Computed values

vdW-DF-C09 gives tetragonal Co1 Mo1 Ta2 (P4/mmm, tetragonal) (remark: doubtful: it includes the strain energy of another functional's geometry) an energy of formation of -0.2 eV per atom.
optB86b-vdW gives Pt substituting for Pd in VPd3 (P63/mmc) (1 in 18) a density of states within about 0.4 eV of the Fermi level of 0.956 states/eV per atom, a spin polarisation near the Fermi level of 47.25 %, a net spin moment of the cell of 6.498 μB and a largest spin moment on one atom of 1.000 μB.
LDA gives the (100) surface of ZrMoGe (Pnma) (3.5 Å film) a density of states within about 0.2 eV of the Fermi level of 0.973 states/eV per atom.
PBEsol gives monoclinic Pb1 Pd7 Sn7 (Pm, monoclinic) a density of states within about 0.4 eV of the Fermi level of 0.386 states/eV per atom and an energy of mixing from Pd7Sn8 and Pd7Pb8 in the P2/m structure of 8.263 meV/atom.
HSE06 predicts that the point defect V_Pd (q = 0) (site 4 of 4) in tetragonal Nb2 Pd9 Y1 (I4/mmm, tetragonal) (24-site supercell) has a density of states within about 0.4 eV of the Fermi level of 0.334 states/eV per atom.
PBEsol predicts that the point defect Bi_Te in cubic Ag3 Te4 V1 (P-43m, cubic) (1/16 substitution) (remark: doubtful) has a substitution energy of 1.3 eV.
HSE06 gives Sc substituting for Hf in HfCoGe2 (P4/nmm) (1 in 8) a substitution energy of -0.2 eV.
r2SCAN+D3(BJ)-ATM gives the point defect H_O (site 4 of 8) in monoclinic silica (SiO2) (C2/m, monoclinic) (1/24 substitution) (remark: doubtful: it includes the strain energy of another functional's geometry) a substitution energy of 7.1 eV.
optB88-vdW predicts that the point defect Ag_In (4-fold site) in orthorhombic In3 La2 Mg1 Zn4 (C222, orthorhombic) (1/9 substitution) (remark: doubtful: it includes the strain energy of another functional's geometry) has a substitution energy of 0.6 eV.
HSE06 predicts that Sr substituting for Y in YAg2Si2 (I4/mmm) (1 in 5) has a substitution energy of 0.8 eV.
HSE12s gives the (0001) surface of Ca2Ag6Zn (P-3m1) (12.1 Å film) a calculated band gap of 0.0 eV.
r2SCAN+D4 predicts that the point defect Be_Zn (q = 0) (site 2 of 3) in rhombohedral Be2 Se5 Zn3 (R3m, rhombohedral) (40-site supercell) has a calculated widest gap near the Fermi level of 2.657 eV and a calculated gap between filled and empty levels of 2.657 eV.
HSE12s gives a (001) slab of monoclinic P3 W2 (C2/m, monoclinic) (t_film = 7.6 Å) a density of states within about 0.2 eV of the Fermi level of 0.470 states/eV per atom.
HISS predicts that a (001) slab of orthorhombic Co1 Fe1 Ni1 (Pnma, orthorhombic) (t_film = 7.4 Å) has a work function of 4.0 eV.
LDA predicts that tetragonal Br1 H8 I1 Sb2 (P4mm, tetragonal) has a calculated band gap of 2.8 eV.
HSEsol predicts that B19 TiPt has a density of states within about 0.4 eV of the Fermi level of 0.598 states/eV per atom.
rev-vdW-DF2 gives a nanosheet of rhombohedral cobalt(III) chloride (CoCl3) (R-3, rhombohedral) (number of layers: 2) a hole mass (harmonic mean over directions) of 2.939 m_e.
BEEF-vdW predicts that the point defect Pb_Na in orthorhombic Br4 Cd1 Na2 (Cmmm, orthorhombic) (1/8 substitution) (remark: doubtful: it includes the strain energy of another functional's geometry) has a substitution energy of 3.0 eV.
r2SCAN gives monoclinic Co1 Pd4 (C2/m, monoclinic) (remark: doubtful: the cells may be in different spin or electronic states, so their differences needn't come from the stated change) a net moment of 0.7 μB per atom.
SevenNet-0 (machine-learned potential) predicts that tetragonal Al4 Ni3 Ti1 (I4/mmm, tetragonal) has a shear modulus (Hill average) of 42.31 GPa, a Young's modulus (Hill average) of 116.2 GPa, an elastic constant C11 of 231.8 GPa, an elastic constant C12 of 123.9 GPa, an elastic constant C13 of 135.6 GPa and an elastic constant C33 of 157.7 GPa.
PBEsol gives orthorhombic In1 Ni4 Sb1 (Cmcm, orthorhombic) an energy of formation of -0.2 eV per atom.
r2SCAN predicts that a (100) slab of tetragonal Co2 Mo1 Ni1 (I-4m2, tetragonal) (t_film = 5.3 Å) has a work function of 4.6 eV.
r2SCAN gives a (10-10) slab of hexagonal barium iridate (BaIrO3) (P63mc, hexagonal) (t_film = 14.8 Å) a work function of 2.9 eV.
r2SCAN+D3(BJ) gives the (100) surface of Cs2TlVSe4 (I-42m) (8.4 Å film) an ionization potential of 5.4 eV.